DFT results

Ti4NiGaN2 (P-6m2) by DFT-r2SCAN (remark: metallic, and in good metals electrons carry most of the heat) -> B/G 2.01, longitudinal sound velocity 7.20 km s⁻¹, transverse sound velocity 3.94 km s⁻¹, v_m 4.39 km s⁻¹, Debye characteristic temperature 566 K, minimal lattice thermal conductivity (k_min) 1.6 W m-1 K-1
Sr₄SiAs₄ (P-43n, no. 218) by r2SCAN+rVV10 -> B/G 1.58, longitudinal sound velocity 4.54 km s⁻¹, transverse sound velocity 2.66 km s⁻¹, v_m 2.95 km s⁻¹, Debye characteristic temperature 287 K, minimal lattice thermal conductivity (k_min) 0.59 W m-1 K-1
SrAu2In5 (Immm) by DFT-r2SCAN (remark: metallic, and in good metals electrons carry most of the heat) -> B/G 2.57, longitudinal sound velocity 3.18 km s⁻¹, transverse sound velocity 1.61 km s⁻¹, v_m 1.81 km s⁻¹, Debye characteristic temperature 184 K, minimal lattice thermal conductivity (k_min) 0.42 W m-1 K-1
HfCoSn (P-62m) by DFT-r2SCAN (remark: metallic, and in good metals electrons carry most of the heat) -> B/G 1.86, longitudinal sound velocity 4.73 km s⁻¹, transverse sound velocity 2.65 km s⁻¹, v_m 2.95 km s⁻¹, Debye characteristic temperature 339 K, minimal lattice thermal conductivity (k_min) 0.84 W m-1 K-1
YAgHfS₄ (Imma, no. 74) by DFT-r2SCAN -> B/G 2.65, longitudinal sound velocity 4.47 km s⁻¹, transverse sound velocity 2.24 km s⁻¹, v_m 2.51 km s⁻¹, Debye characteristic temperature 261 K, minimal lattice thermal conductivity (k_min) 0.61 W m-1 K-1
C₁₂H₈Cl₂FeO₄S₈ (P-1, no. 2) by r2SCAN+rVV10 -> B/G 2.24, longitudinal sound velocity 3.57 km s⁻¹, transverse sound velocity 1.89 km s⁻¹, v_m 2.11 km s⁻¹, Debye characteristic temperature 261 K, minimal lattice thermal conductivity (k_min) 0.71 W m-1 K-1
Ca₂Au₃InGa₄ (P-4m2, no. 115) by DFT-r2SCAN (remark: metallic, and in good metals electrons carry most of the heat) -> B/G 3.27, longitudinal sound velocity 3.60 km s⁻¹, transverse sound velocity 1.68 km s⁻¹, v_m 1.89 km s⁻¹, Debye characteristic temperature 205 K, minimal lattice thermal conductivity (k_min) 0.51 W m-1 K-1
Gd₂MoO₆ (I-42m, no. 121) by DFT-r2SCAN -> B/G 4.71, longitudinal sound velocity 5.05 km s⁻¹, transverse sound velocity 2.05 km s⁻¹, v_m 2.33 km s⁻¹, Debye characteristic temperature 282 K, minimal lattice thermal conductivity (k_min) 0.85 W m-1 K-1
wurtzite InSb (P6₃mc, no. 186) by r2SCAN+rVV10 -> B/G 2.06, longitudinal sound velocity 3.65 km s⁻¹, transverse sound velocity 1.98 km s⁻¹, v_m 2.21 km s⁻¹, Debye characteristic temperature 202 K, minimal lattice thermal conductivity (k_min) 0.40 W m-1 K-1; vs lab value: InSb (F-43m): longitudinal speed of sound 3.7 km/s, transverse speed of sound 1.91 km/s (293 K); InSb (zincblende, F-43m): Debye temperature 200 K (0 K)
Ti₅Pt₂C₃ (R-3m, no. 166) by DFT-r2SCAN (remark: metallic, and in good metals electrons carry most of the heat) -> B/G 2.49, longitudinal sound velocity 6.14 km s⁻¹, transverse sound velocity 3.14 km s⁻¹, v_m 3.52 km s⁻¹, Debye characteristic temperature 451 K, minimal lattice thermal conductivity (k_min) 1.3 W m-1 K-1
Y₆GaTe₃Se₂ (C2/m, no. 12) by r2SCAN+rVV10 (remark: metallic, and in good metals electrons carry most of the heat) -> B/G 1.66, longitudinal sound velocity 4.60 km s⁻¹, transverse sound velocity 2.66 km s⁻¹, v_m 2.95 km s⁻¹, Debye characteristic temperature 294 K, minimal lattice thermal conductivity (k_min) 0.62 W m-1 K-1
ScTiV₂O₆ (R3, no. 146) by r2SCAN+U -> B/G 2.54, longitudinal sound velocity 8.25 km s⁻¹, transverse sound velocity 4.19 km s⁻¹, v_m 4.70 km s⁻¹, Debye characteristic temperature 635 K, minimal lattice thermal conductivity (k_min) 1.9 W m-1 K-1